Calculations on the reaction Mo(CH2CHCH2)Cp(CO)2* → Mo(cyclo[CCHCHCHCH])(CH2CHCH2)(CO)2* + H* on Mo(321) precovered with 6.6 CO per nm² (slab cell with a surface area of 1.67 nm²) with r²SCAN+rVV10//rev-vdW-DF2 (remark: the same calculation in rev-vdW-DF2 missed its lab check on clean surfaces' barriers; an adsorbate's ring lies on the surface, and has nearly left its metal; the barrier may be far too high, as the path may not begin at the reactant's lowest pose; the barrier may be too low, as DFT didn't follow the whole path) yield an activation barrier from the adsorbed reactant of 1.49 eV.
Calculations on the reaction Ir(C2H4)2(acac)* → Ir(C2H4)(acac)* + C2H4* on Ir(111) precovered with 7.4 Si per nm² (1.61 nm² cell, acac: acetylacetonate) with r²SCAN+rVV10//rev-vdW-DF2 (remark: the same calculation in rev-vdW-DF2 missed its lab check on clean surfaces' barriers; the surface itself rearranges) yield an activation barrier from the adsorbed reactant of 1.07 eV and an energy of the transition state relative to the gas-phase reactant of -2.80 eV.
Calculations on the elementary step CoCl2* → CoCl* + Cl* on CoSi(100) (Co/Si termination, Si precoverage 13.7 nm⁻²) (slab cell with a surface area of 1.17 nm²) with RPBE//rev-vdW-DF2 (remark: it may split as it lands; the saddle has no imaginary mode on a rigid slab; the top lies below the separated reactants or products) yield an activation barrier from the adsorbed reactant of -0.03 eV.
With RPBE//rev-vdW-DF2, we obtain for the decomposition of *RhCl(PF3)2 to *RhCl(PF3) and *PF3 on CO-modified Rh(211) (CO coverage 7.3 nm⁻²) (slab cell with a surface area of 1.78 nm²) (remark: it may split as it lands) an activation barrier from the adsorbed reactant of 0.23 eV.
With rev-vdW-DF2, we obtain for the transfer of one chlorine atom from Al(CH3)2Cl* to the surface, leaving Al(CH3)2*, on NiAl(110) (Al/Ni-terminated, 3.2 preadsorbed CH2CHCH2/nm²) (slab cell with a surface area of 0.94 nm²) (remark: this method missed its lab check on clean surfaces' barriers; the saddle has no imaginary mode on a rigid slab) an activation barrier from the adsorbed reactant of 0.56 eV, an energy of the transition state relative to the gas-phase reactant of -0.57 eV and an energy of the transition state less that on the clean surface, both relative to the gas of 0.38 eV.
Calculations on CH3CH2OH* dissociation to CH2CH2OH* and H* on Ru(0001) with 1.9 preadsorbed methylcyclopentadienyl groups per nm² (slab cell with a surface area of 1.59 nm²) with optB88-vdW//rev-vdW-DF2 (remark: the same calculation in rev-vdW-DF2 missed its lab check on clean surfaces' barriers) yield an activation barrier from the adsorbed reactant of 1.03 eV and a reverse activation barrier from the separately adsorbed products of 1.06 eV.
With RPBE//rev-vdW-DF2, we obtain for the reaction SiH3Cl* → SiH3* + Cl* on Si-terminated CoSi2(111) precovered with 3.6 CO per nm² (slab cell with a surface area of 1.12 nm²) (remark: the reactant is unbound in this method, so this means little) an activation barrier from the adsorbed reactant of 1.09 eV.
Calculations on the splitting of surface-bound SiI3N(CH3)2 into surface-bound SiI2N(CH3)2 and one iodine adatom on the molybdenum/silicon-terminated (110) face of tetragonal MoSi2 with RPBE//rev-vdW-DF2 (remark: only an estimate, as no saddle converged; further bonds break past the saddle) yield an activation barrier from the adsorbed reactant of 0.15 eV and an energy of the transition state relative to the gas-phase reactant of -0.91 eV.